Simulation summary

When Ti_Mo+V_S defect complex in free-standing 2H-MoS2 single layer is calculated with hybrid DFT (HSE06) (remark: such values missed their lab check), the transition level above valence band (-1/-2) is 2.06 eV, the transition level below conduction band (-1/-2) is 0.16 eV and the transition level relative to the vacuum level (-1/-2) is -4.31 eV.
When a nearest-neighbor F_{O}–F_{O} pair in hafnia (HfO2) [Pca2_1] (in its lowest form at each charge) is calculated with hybrid DFT (HSE06) (remark: the pair may not be bound; not checked against measurements), the transition level above valence band (+2/0) is 5.21 eV, the pressure coefficient of the transition level's height above the valence band (+2/0) is 2 meV/GPa and the pressure coefficient of the transition level's depth below the conduction band (+2/0) is 7 meV/GPa.
When In on As's site in monoclinic As2Se3 [P21/c] (on the 4e site with 3 Se neighbours at a mean 2.42 Å) is calculated with DD-RSH-CAM (remark: a lower state may be missing; a charge may not be stable), the transition level above valence band (0/-1) is 1.97 eV and the transition level below conduction band (0/-1) is 0.22 eV.
We ran DD-r2SCAN on a nearest-neighbor Va_{O}–Al_{Zr} pair in ordered Hf0.5Zr0.5O2 [Pc] (an ordered alloy, in its lowest form at each charge) (remark: its two charges lie on unlike sites or axes; not checked against measurements) and found that its transition level above valence band (+1/0) is 4.35 eV, its pressure coefficient of the transition level's height above the valence band (+1/0) is -42 meV/GPa and its pressure coefficient of the transition level's depth below the conduction band (+1/0) is 55 meV/GPa.
When Au_{Si} in alpha-silicon nitride (on the 6c site with 4 N neighbours at a mean 1.74 Å) is calculated with r2SCAN with HSE06 band edges (remark: spin-orbit coupling matters here, and is left out; less sure for a partly filled d or f shell; a charge may not be stable; the carriers may be the host's own; the host's gap may be too narrow), the transition level above valence band (+2/+1) is 0.20 eV and the transition level below conduction band (+2/+1) is 5.94 eV.
We ran DFT (r2SCAN) on Sb on Si's site next to a vacancy of Si in diamond cubic Si [Fd-3m] (net spin 0 μB at charge +1 and 1 μB at charge 0) (remark: the spin is unsure; this method missed its lab check) and found that its transition level above valence band (+1/0) is 0.03 eV and its transition level below conduction band (+1/0) is 0.74 eV.
When Ag adatom on a freestanding 2H-MoSe2 monolayer is calculated with dielectric-dependent range-separated hybrid r2SCAN (remark: such values missed their lab check), the transition level above valence band (+1/0) is 1.15 eV, the transition level below conduction band (+1/0) is 1.28 eV, the transition level relative to the vacuum level (+1/0) is -4.83 eV, the transition level above valence band (0/-1) is 2.30 eV, the transition level below conduction band (0/-1) is 0.13 eV and the transition level relative to the vacuum level (0/-1) is -3.68 eV.
We ran G0W0 from r2SCAN + r2SCAN relaxation energies on As_{i} in C-type dysprosia (remark: a lower state may be missing; the host's gap may be too narrow; a doubtful quasiparticle; not converged with the cell's size; not checked against measurements; 4f levels left out) and found that its transition level above valence band (+1/-1) is 3.73 eV.